| Formula | Symmetry | Functional | Formation energy per atom [eV atom⁻¹] |
|---|---|---|---|
| AlGeTe3 | R-3, #148 | r²SCAN+D4 | -0.30 |
| Zr2Tc | I4/mmm, #139 | PBEsol | -0.26 |
| NaSbP2Se6 | P21 | r²SCAN+rVV10 | -0.39 |
| CaPtGa | Pnma | r2SCAN | -0.99 |
| LaTcSiH | P4/nmm, #129 | r2SCAN | -0.67 |
| KNa2BP2 | I4/mmm, #139 | r²SCANh | -0.48 |
| Li2Ag | Pnma | r2SCAN | -0.13 |
| PmCuOSe | P4/nmm, #129 | r2SCAN | -2.17 |